an O vacancy with added H near the interface of amorphous HfO2 on amorphous SiO2 (0.8 Å into the amorphous SiO2 from interface 1) was studied in HSE06 (remark: one site in one model; includes a wider rearrangement of the stack; this method missed its lab check), where its E(+1/-1) − EV, with EV of amorphous HfO2 equals 3.58 eV.
Within HSE06 on r²SCAN+rVV10 geometries, Li-Si co-doped wurtzite GaN with 8.33% Li and 16.7% Si on the cation sites (stress-free, one quasi-random Ga36Si8Li4N48 cell) (remark: this method missed its lab check) is found to have a theoretical Eg (counting any defect levels) of 2.5 eV.